Simulation summary

Within HSE06, the (11-20) face of Zr2PtPdGa2 intermetallic (No. 187) (11.2 Å thin film) is found to have a WF of 4.54 eV.

A slab cut parallel to the (010) plane of copper phosphide (CuP4) (approximately 7 Å thick, with As on the outermost P sites) was studied in LDA, where its WF equals 4.77 eV.

Within r²SCAN-L, the (1 0 0) face of Hf2Ni2GaBi intermetallic (No. 122) (8.5 Å thin film) is found to have a WF of 3.96 eV.

The (11-20) face of magnesium platinum gallium silicide (Mg4Pt2GaSi) (No. 187) (10.8 Å thin film) was studied in PBEsol, where its WF equals 4.26 eV.

Within HSE03, a slab cut parallel to the (100) plane of ScAgGa intermetallic (~9 Å thick ({11-20} of the parent hexagonal lattice)) is found to have a WF of 4.33 eV.

A slab cut parallel to the (001) plane of MnGaSn intermetallic (with a thickness of about 12 Å) was studied in PBEsol, where its WF equals 4.68 eV.

Within r²SCAN+rVV10, the (3 1 1) face of NbRh3 intermetallic (No. 221) (3.5 Å thin film) is found to have a WF of 4.43 eV.

The (10-10) face of CeNiZn intermetallic (No. 189) (17.8 Å thin film) was studied in PBEsol, where its WF equals 2.86 eV.